First-principles data

| formula | symmetry | case | method | result |
|---|---|---|---|---|
| orthorhombic OsAs2 | Pnnm | on the lattice of FeAs2 | rSCAN | hole conductivity effective mass (directional harmonic mean) 1.199 m₀ |
| BaScGeH | P-6m2 | - | DFT-LDA | bulk elastic modulus 55 GPa |